According to LDA, monoclinic Al₄N₃Sb (Cm) has a cell volume per atom of 14.3 Å^3/atom.